Calculated properties

Compound	Space group	measured	Functional	Result
MgZnTe2	I-42d	-	HSE06	calculated least direct gap 2.70 eV; calculated band gap with spin-orbit coupling 2.41 eV; density 4.57 g/cm³; energy above competing phases 12 meV/atom
FeO	P21/c, No. 14	FeO (cubic, Fm-3m): shear modulus 46.8 GPa (single crystal, isotropic average from single-crystal constants, nonstoichiometric wüstite, zero-pressure value of linear fit, GHz ultrasonic interferometry)	r2SCAN	shear modulus 40 GPa; Young's modulus 111 GPa